Simulation summary

Calculations on Sn-site Pb (next to 10 Nb and 2 Ta) in orthorhombic Sn3Nb10Ta2As (Pmmm) (1 in 6) with HSE06 yield an electronic density of states near the Fermi level (within about 0.4 eV) of 0.743 states/eV per atom.
Calculations on Cu substituting for Pt (site 1 of 4) in RuPt9Pd2 (P4/mmm) (1 in 18) with HSE06 yield an electronic density of states near the Fermi level (within about 0.4 eV) of 0.938 states/eV per atom.
Calculations on a neutral vacancy on the Zr sublattice (14-fold site) in orthorhombic GaZr3O (Cmcm) (30-atom cell) with HSE06 yield an electronic density of states near the Fermi level (within about 0.4 eV) of 0.405 states/eV per atom.
With r²SCAN, we obtain for orthorhombic AgPt5Ca6 (Cmmm) an electronic density of states near the Fermi level (within about 0.4 eV) of 0.228 states/eV per atom.
With r²SCAN, we obtain for triclinic ordered Hf0.25Ti0.25Zr0.5Se0.5Te1.5 (P1) an electronic density of states near the Fermi level (within about 0.4 eV) of 0.271 states/eV per atom.
Calculations on ZrTa2Ir9 (P4/mmm) with BLYP yield an electronic density of states near the Fermi level (within about 0.4 eV) of 0.496 states/eV per atom.
With LDA, we obtain for H substituting for O in La2BiO2 (I4/mmm) (1 in 10) an electronic density of states near the Fermi level (within about 0.4 eV) of 0.174 states/eV per atom.
With r²SCAN+SOC, we obtain for Sn-site W in A15 SnMo3 (Pm-3n) (1 in 8) an electronic density of states near the Fermi level (within about 0.4 eV) of 0.623 states/eV per atom.
With PBEsol, we obtain for orthorhombic Zn4NiPtLa2 (Amm2) an electronic density of states near the Fermi level (within about 0.4 eV) of 0.472 states/eV per atom.
Calculations on Ir-site Pb in orthorhombic Al2CuIr (Cmme) (25% Pb) with r²SCAN yield an electronic density of states near the Fermi level (within about 0.4 eV) of 0.286 states/eV per atom.
Calculations on a neutral O interstitial in Ti3VO8 (Immm) (36-atom cell) with PBEsol yield an electronic density of states near the Fermi level (within about 0.4 eV) of 0.236 states/eV per atom, a spin polarization near EF of 22.94 %, a cell spin magnetic moment of 0.995 μ_B and a maximum local spin moment of 0.599 μ_B.
With OFR2, we obtain for monoclinic In2Y4O (P2_1/m) an electronic density of states near the Fermi level (within about 0.4 eV) of 0.608 states/eV per atom.
Calculations on Ni substituting for Au in TiAu4Zn3 (P4/mmm) (1 in 16) with r²SCAN yield an electronic density of states near the Fermi level (within about 0.4 eV) of 0.475 states/eV per atom.
Calculations on a neutral Cu self-interstitial in rhombohedral CuRh2Sr3 (R-3c) (24-atom cell) with PBEsol yield an electronic density of states near the Fermi level (within about 0.4 eV) of 0.597 states/eV per atom.
Calculations on a neutral As-on-Al antisite (next to 6 As) in Al2PAs (R-3m) (32-atom cell) with r²SCAN yield an electronic density of states near the Fermi level (within about 0.4 eV) of 0.258 states/eV per atom.
Calculations on tetragonal Al4CuCo3 (P4/mmm) with LDA yield an electronic density of states near the Fermi level (within about 0.4 eV) of 0.426 states/eV per atom.
With HISS, we obtain for a neutral C vacancy in V3C2 (R-3c) (40-atom cell) an electronic density of states near the Fermi level (within about 0.4 eV) of 0.341 states/eV per atom.
Calculations on Sb substituting for Si in SrRh2SiGe (Cmme) (1 in 6) with r²SCAN yield an electronic density of states near the Fermi level (within about 0.4 eV) of 0.514 states/eV per atom.
Calculations on a Mg substitutional in gray antimony (Sb) (1 in 32) with v2-sregTM yield an electronic density of states near the Fermi level (within about 0.4 eV) of 0.220 states/eV per atom.
Calculations on Se-site Cl in hexagonal SnHf4C2Se (P-6m2) (1 in 4) with r²SCAN yield an electronic density of states near the Fermi level (within about 0.4 eV) of 0.288 states/eV per atom.
With rSCAN, we obtain for a neutral Cu-on-Al antisite in CuAlGe (F-43m) (24-atom cell) an electronic density of states near the Fermi level (within about 0.4 eV) of 0.269 states/eV per atom.
Calculations on a neutral vacancy on the Cu sublattice in hexagonal Cu2Pt3Ba (P6/mmm) (36-atom cell) with r²SCAN+SOC yield an electronic density of states near the Fermi level (within about 0.4 eV) of 0.539 states/eV per atom.
Calculations on Sb-site Si in cubic RhMnSb (F-43m) (1 in 8) with PBEsol yield an electronic density of states near the Fermi level (within about 0.4 eV) of 0.634 states/eV per atom, a spin polarization near EF of 17.25 %, a cell spin magnetic moment of 24.85 μ_B and a maximum local spin moment of 3.728 μ_B.
Calculations on a neutral vacancy on the Mg sublattice in hexagonal MgCa5 (P-62m) (36-atom cell) with HSE06 yield an electronic density of states near the Fermi level (within about 0.4 eV) of 0.859 states/eV per atom.